β-trisilicon tetranitride, Pd atom occupying a Si lattice site (Pd_Si), net charge 0, spin quantum number 1, approx. C1 local symmetry | DD-PBE0 on HSE06 geometries (remark: the ground state is unsure) | net unpaired spin on all nitrogen atoms combined 1.10 electrons | net unpaired spin on all palladium atoms combined 0.83 electrons | net unpaired spin on all silicon atoms combined 0.07 electrons
zirconium(IV) silicate (ZrSiO4) (I41/amd, no. 141), N atom occupying an O lattice site complexed with a P atom occupying a Si lattice site (N_O–P_Si), Q = +1, S = 1/2, point group ~Cs | HSE | net unpaired spin on all nitrogen atoms combined 0.84 electrons | net unpaired spin on all oxygen atoms combined 0.16 electrons | net unpaired spin on all phosphorus atoms combined 0.01 electrons | net unpaired spin on all silicon atoms combined 0.00 electrons | net unpaired spin on all zirconium atoms combined -0.02 electrons